* Co5Na2O10 (space group P1): r2SCAN+U+rVV10 formation enthalpy -1.22 eV per atom
* CsN35Si14Ta14 (space group P-3): DFT (r2SCAN) formation enthalpy -1.24 eV per atom
* Pd29Tl7 (space group Pmm2): DFT (r2SCAN) formation enthalpy -0.17 eV per atom
* CrVO4-type vanadium(III) orthophosphate: DFT (r2SCAN) formation enthalpy -2.55 eV per atom
* Ni13RuO14 (space group R-3): r2SCAN+U formation enthalpy -1.14 eV per atom
* BaGeN8Si5 (space group Cc): hybrid DFT (HSE06) formation enthalpy -1.09 eV per atom
* B4Hf2N4Zr5 (space group R-3m): DFT-PBEsol formation enthalpy -1.46 eV per atom
* B8Hf3Hg2NPbSc3 (space group P3m1): DFT (r2SCAN) formation enthalpy -0.91 eV per atom
* Ba2CaH6 (space group Fm-3m): DFT (r2SCAN) formation enthalpy -0.46 eV per atom
* Li4Na2S8SbV (space group P-42m): r2SCAN+rVV10 formation enthalpy -1.10 eV per atom
* MgInPSe (space group Pmn21): r2SCAN+rVV10 formation enthalpy -0.85 eV per atom
* Al3Mn4Ni5 (space group P3m1): DFT (r2SCAN) formation enthalpy -0.43 eV per atom
* HfLa2O12Ta2Zr (space group Pc): DFT (r2SCAN) formation enthalpy -3.60 eV per atom
* NiSn (space group Cmcm): DFT (r2SCAN) formation enthalpy -0.10 eV per atom; vs expt.: NiSn (phase not stated): formation enthalpy = -62.7 kJ/mol (298 K)
* GeSn5 (space group P42/n): DFT (r2SCAN) formation enthalpy 0.06 eV per atom
* Cd5Pt2 (space group Ibam): DFT (r2SCAN) formation enthalpy -0.30 eV per atom